beta-CSi, Au incorporated on the Si sublattice, total magnetization (μB): 1 for q = +2, 2 for q = +1
functional: DFT (r2SCAN)
remark: one charge would lose its carrier to a band; such values missed their lab check
relaxation energy in charge state +2, from the equilibrium geometry of charge state +1: 0.15 eV
Huang–Rhys S of the final charge state +2 after a vertical transition at the geometry of charge state +1: 2.1
effective vibrational quantum ħΩ at charge +2 along the generalized coordinate Q between charge states +2 and +1: 46 meV
relaxation energy in charge state +1, from the equilibrium geometry of charge state +2: 0.17 eV
Huang–Rhys S of the final charge state +1 after a vertical transition at the geometry of charge state +2: 2.5
effective vibrational quantum ħΩ at charge +1 along the generalized coordinate Q between charge states +2 and +1: 52 meV

hexagonal La2O3, Ti incorporated on the La sublattice, total magnetization (μB): 0 for q = -1, 1 for q = -2
functional: DFT (r2SCAN)
remark: the spin is unsure; a lower electronic state was found; such values missed their lab check
relaxation energy in charge state -1, from the equilibrium geometry of charge state -2: 0.89 eV
Huang–Rhys S of the final charge state -1 after a vertical transition at the geometry of charge state -2: 24
effective vibrational quantum ħΩ at charge -1 along the generalized coordinate Q between charge states -1 and -2: 31 meV
effective vibrational quantum ħΩ at charge -2 along the generalized coordinate Q between charge states -1 and -2: 23 meV

zincite (OZn), defect pair of Sn incorporated on the Zn sublattice and a H interstitial defect, total magnetization (μB): 1 for q = +2, 0 for q = +1
functional: hybrid DFT (HSE06)
remark: one charge is never the lowest (negative U); the pair isn't bound at some charges; such values missed their lab check
relaxation energy in charge state +2, from the equilibrium geometry of charge state +1: 0.84 eV
Huang–Rhys S of the final charge state +2 after a vertical transition at the geometry of charge state +1: 27
effective vibrational quantum ħΩ at charge +2 along the generalized coordinate Q between charge states +2 and +1: 26 meV
relaxation energy in charge state +1, from the equilibrium geometry of charge state +2: 0.88 eV
Huang–Rhys S of the final charge state +1 after a vertical transition at the geometry of charge state +2: 27
effective vibrational quantum ħΩ at charge +1 along the generalized coordinate Q between charge states +2 and +1: 29 meV

zinc-blende GaAs (space group F-43m), vacancy of Ga next to interstitial H, net spin 2 μB at charge 0 and 1 μB at charge -1
functional: HISS
remark: the spin is unsure; such values missed their lab check
relaxation energy in charge state 0, from the equilibrium geometry of charge state -1: 0.23 eV
Huang–Rhys S of the final charge state 0 after a vertical transition at the geometry of charge state -1: 19
effective vibrational quantum ħΩ at charge 0 along the generalized coordinate Q between charge states 0 and -1: 12 meV
relaxation energy in charge state -1, from the equilibrium geometry of charge state 0: 0.36 eV
Huang–Rhys S of the final charge state -1 after a vertical transition at the geometry of charge state 0: 25
effective vibrational quantum ħΩ at charge -1 along the generalized coordinate Q between charge states 0 and -1: 14 meV

MgO (space group Fm-3m), Os on Mg's site, net spin 0 μB at charge 0 and 1 μB at charge -1
functional: DFT (r2SCAN)
remark: such values missed their lab check
relaxation energy in charge state 0, from the equilibrium geometry of charge state -1: 1.82 eV
Huang–Rhys S of the final charge state 0 after a vertical transition at the geometry of charge state -1: 30
effective vibrational quantum ħΩ at charge 0 along the generalized coordinate Q between charge states 0 and -1: 56 meV
effective vibrational quantum ħΩ at charge -1 along the generalized coordinate Q between charge states 0 and -1: 52 meV
FWHM at 0 K of the luminescence from hole capture by a centre of charge -1: 0.76 eV

beta-N4Si3, defect pair of Ge incorporated on the Si sublattice and a H interstitial defect, net magnetization 1 μB (q = -2), 0 μB (q = -3), metastable geometry for q = -3
functional: DD-r2SCAN
remark: it has rearranged away from the named sites; one charge is never the lowest (negative U); the pair isn't bound at some charges; such values missed their lab check
relaxation energy in charge state -2, from the equilibrium geometry of charge state -3: 1.14 eV
Huang–Rhys S of the final charge state -2 after a vertical transition at the geometry of charge state -3: 25
effective vibrational quantum ħΩ at charge -2 along the generalized coordinate Q between charge states -2 and -3: 40 meV
relaxation energy in charge state -3, from the equilibrium geometry of charge state -2: 1.02 eV
Huang–Rhys S of the final charge state -3 after a vertical transition at the geometry of charge state -2: 19
effective vibrational quantum ħΩ at charge -3 along the generalized coordinate Q between charge states -2 and -3: 46 meV

alpha-GaN, defect pair of Mg incorporated on the Ga sublattice and a Ga monovacancy, total magnetization (μB): 2 for q = -2, 1 for q = -3
functional: HISS
remark: the pair isn't bound at some charges; such values missed their lab check
relaxation energy in charge state -2, from the equilibrium geometry of charge state -3: 0.71 eV
Huang–Rhys S of the final charge state -2 after a vertical transition at the geometry of charge state -3: 16
effective vibrational quantum ħΩ at charge -2 along the generalized coordinate Q between charge states -2 and -3: 38 meV
relaxation energy in charge state -3, from the equilibrium geometry of charge state -2: 0.75 eV
Huang–Rhys S of the final charge state -3 after a vertical transition at the geometry of charge state -2: 16
effective vibrational quantum ħΩ at charge -3 along the generalized coordinate Q between charge states -2 and -3: 41 meV

diamond cubic Si (space group Fd-3m, no. 227), defect pair of Ga on a lattice site and a Mn interstitial defect, total magnetization (μB): 5 for q = +1, 4 for q = 0
functional: HISS
remark: such values missed their lab check
relaxation energy in charge state +1, from the equilibrium geometry of charge state 0: 0.10 eV
Huang–Rhys S of the final charge state +1 after a vertical transition at the geometry of charge state 0: 3.9
effective vibrational quantum ħΩ at charge +1 along the generalized coordinate Q between charge states +1 and 0: 26 meV
relaxation energy in charge state 0, from the equilibrium geometry of charge state +1: 0.09 eV
Huang–Rhys S of the final charge state 0 after a vertical transition at the geometry of charge state +1: 3.5
effective vibrational quantum ħΩ at charge 0 along the generalized coordinate Q between charge states +1 and 0: 25 meV

bixbyite In2O3, defect pair of N incorporated on the O sublattice and an In monovacancy, 6-fold O-coordinated In site, mean distance 2.19 Å, total magnetic moment 0 μB for q = +2 and 1 μB for q = +1
functional: hybrid DFT (HSE06)
remark: it has rearranged away from the named sites; one charge is never the lowest (negative U); from an extrapolated curve; such values missed their lab check
relaxation energy in charge state +1, from the equilibrium geometry of charge state +2: 1.48 eV
Huang–Rhys S of the final charge state +1 after a vertical transition at the geometry of charge state +2: 37

tungstenite (S2W) (space group P63/mmc, no. 194), H interstitial defect, net magnetization 0 μB (q = +1), 1 μB (q = 0), metastable geometry for q = +1
functional: HISS
remark: such values missed their lab check
relaxation energy in charge state +1, from the equilibrium geometry of charge state 0: 0.79 eV

rutile O2Ti (space group P42/mnm, no. 136), Ru incorporated on the Ti sublattice, total magnetization (μB): 2 for q = 0, 1 for q = -1
functional: HISS
remark: depends on the cell's size; such values missed their lab check
relaxation energy in charge state 0, from the equilibrium geometry of charge state -1: 0.82 eV
Huang–Rhys S of the final charge state 0 after a vertical transition at the geometry of charge state -1: 11
effective vibrational quantum ħΩ at charge 0 along the generalized coordinate Q between charge states 0 and -1: 65 meV
relaxation energy in charge state -1, from the equilibrium geometry of charge state 0: 0.81 eV
Huang–Rhys S of the final charge state -1 after a vertical transition at the geometry of charge state 0: 11
effective vibrational quantum ħΩ at charge -1 along the generalized coordinate Q between charge states 0 and -1: 64 meV

monoclinic ZrO2 (space group P21/c), Ag on Zr's site, net spin 1 μB at charge 0 and 0 μB at charge -1
functional: DFT (r2SCAN)
remark: one charge is never the lowest (negative U); the same atoms are lower as another defect; from an extrapolated curve; such values missed their lab check
relaxation energy in charge state 0, from the equilibrium geometry of charge state -1: 0.94 eV
Huang–Rhys S of the final charge state 0 after a vertical transition at the geometry of charge state -1: 24

α-quartz O2Si, defect pair of F incorporated on the O sublattice and a H interstitial defect, net magnetization 0 μB (q = +2), 1 μB (q = +1), metastable geometry for q = +1
functional: DD-r2SCAN
remark: one charge is never the lowest (negative U); the pair isn't bound at some charges; from an extrapolated curve; such values missed their lab check
relaxation energy in charge state +1, from the equilibrium geometry of charge state +2: 2.36 eV

rutile GeO2 (space group P42/mnm), W on Ge's site, net spin 1 μB at charge +1 and 2 μB at charge 0
functional: DFT (r2SCAN)
remark: one charge would lose its carrier to a band; from an extrapolated curve; such values missed their lab check
relaxation energy in charge state 0, from the equilibrium geometry of charge state +1: 0.69 eV
Huang–Rhys S of the final charge state 0 after a vertical transition at the geometry of charge state +1: 8.5

c-AsB, As monovacancy, total magnetization (μB): 1 for q = 0, 0 for q = -1
functional: DD-r2SCAN
remark: the same atoms are lower as another defect; the spin is unsure; may be a broken-symmetry spin state; such values missed their lab check
relaxation energy in charge state 0, from the equilibrium geometry of charge state -1: 0.06 eV
Huang–Rhys S of the final charge state 0 after a vertical transition at the geometry of charge state -1: 2.2
effective vibrational quantum ħΩ at charge 0 along the generalized coordinate Q between charge states 0 and -1: 28 meV
relaxation energy in charge state -1, from the equilibrium geometry of charge state 0: 0.06 eV
Huang–Rhys S of the final charge state -1 after a vertical transition at the geometry of charge state 0: 2.2
effective vibrational quantum ħΩ at charge -1 along the generalized coordinate Q between charge states 0 and -1: 28 meV

β-Ga2O3 (space group C2/m), F on O's site next to a vacancy of Ga, on the Ga site with 4 O neighbours at a mean 1.84 Å and the O site with 3 Ga neighbours at a mean 1.91 Å, net spin 3 μB at charge +1 and 2 μB at charge 0, in a metastable form at charge +1
functional: hybrid DFT (HSE06)
remark: from an extrapolated curve; such values missed their lab check
relaxation energy in charge state +1, from the equilibrium geometry of charge state 0: 1.03 eV
Huang–Rhys S of the final charge state +1 after a vertical transition at the geometry of charge state 0: 26

HfZrO4 (space group Pc), F on O's site next to interstitial H, on the O site with 1 Hf + 2 Zr neighbours at a mean 2.11 Å, net spin 0 μB at charge +2 and 1 μB at charge +1
functional: DD-r2SCAN
remark: one charge is never the lowest (negative U); the pair isn't bound at some charges; from an extrapolated curve; such values missed their lab check
relaxation energy in charge state +1, from the equilibrium geometry of charge state +2: 0.90 eV
Huang–Rhys S of the final charge state +1 after a vertical transition at the geometry of charge state +2: 20

zinc-blende SiGe (space group F-43m), vacancy of Ge next to interstitial H, an ordered alloy, net spin 0 μB at charge -1 and 1 μB at charge -2
functional: DFT (r2SCAN)
remark: the same atoms are lower as another defect; the spin is unsure; such values missed their lab check
relaxation energy in charge state -1, from the equilibrium geometry of charge state -2: 0.15 eV
Huang–Rhys S of the final charge state -1 after a vertical transition at the geometry of charge state -2: 11
effective vibrational quantum ħΩ at charge -1 along the generalized coordinate Q between charge states -1 and -2: 13 meV
relaxation energy in charge state -2, from the equilibrium geometry of charge state -1: 0.12 eV
Huang–Rhys S of the final charge state -2 after a vertical transition at the geometry of charge state -1: 11
effective vibrational quantum ħΩ at charge -2 along the generalized coordinate Q between charge states -1 and -2: 11 meV

zircon-type O4SiZr, P incorporated on the Si sublattice, total magnetization (μB): 0 for q = +1, 1 for q = 0
functional: hybrid DFT (HSE06)
remark: one charge is never the lowest (negative U); from an extrapolated curve; such values missed their lab check
relaxation energy in charge state 0, from the equilibrium geometry of charge state +1: 0.74 eV
Huang–Rhys S of the final charge state 0 after a vertical transition at the geometry of charge state +1: 12

zinc-blende InP, interstitial P, total magnetization (μB): 0 for q = +3, 1 for q = +2
functional: DD-r2SCAN
remark: one charge is never the lowest (negative U); such values missed their lab check
relaxation energy in charge state +3, from the equilibrium geometry of charge state +2: 0.59 eV
relaxation energy in charge state +2, from the equilibrium geometry of charge state +3: 0.77 eV

C-type O3Sc2, H interstitial defect, total magnetization (μB): 1 for q = 0, 0 for q = -1
functional: DFT (r2SCAN)
remark: one charge is never the lowest (negative U); such values missed their lab check
relaxation energy in charge state 0, from the equilibrium geometry of charge state -1: 1.23 eV
Huang–Rhys S of the final charge state 0 after a vertical transition at the geometry of charge state -1: 27
effective vibrational quantum ħΩ at charge 0 along the generalized coordinate Q between charge states 0 and -1: 40 meV
relaxation energy in charge state -1, from the equilibrium geometry of charge state 0: 1.48 eV
Huang–Rhys S of the final charge state -1 after a vertical transition at the geometry of charge state 0: 30
effective vibrational quantum ħΩ at charge -1 along the generalized coordinate Q between charge states 0 and -1: 44 meV

θ-Al2O3 (space group C2/m, no. 12), Al monovacancy, 4-fold O-coordinated Al site, mean distance 1.77 Å, total magnetic moment 3 μB for q = 0 and 2 μB for q = -1
functional: DFT (r2SCAN)
remark: the spin is unsure; from an extrapolated curve; such values missed their lab check
relaxation energy in charge state 0, from the equilibrium geometry of charge state -1: 0.87 eV
Huang–Rhys S of the final charge state 0 after a vertical transition at the geometry of charge state -1: 14

wurtzite AlN (space group P63mc), S on N's site, net spin 0 μB at charge +1 and 1 μB at charge 0
functional: DFT (r2SCAN)
remark: such values missed their lab check
relaxation energy in charge state +1, from the equilibrium geometry of charge state 0: 1.40 eV
Huang–Rhys S of the final charge state +1 after a vertical transition at the geometry of charge state 0: 24
effective vibrational quantum ħΩ at charge +1 along the generalized coordinate Q between charge states +1 and 0: 53 meV
effective vibrational quantum ħΩ at charge 0 along the generalized coordinate Q between charge states +1 and 0: 54 meV
FWHM at 0 K of the luminescence from hole capture by a centre of charge 0: 0.69 eV